DFT results

r2SCAN predicts that N_Si at the C core of the 90° Shockley partial dislocation in SiC (silicon carbide) in F-43m, cubic (Burgers vector 1/6⟨112⟩, line along ⟨110⟩, glide plane (111), core structure: glide set, with the double-period reconstruction, one defect per 12.3 Å of line) has a nearest-neighbor distance of N in bulk, q = +1 of 1.68 Å and a Löwdin atomic charge on N in the bulk (q = +1) of 0.04 e.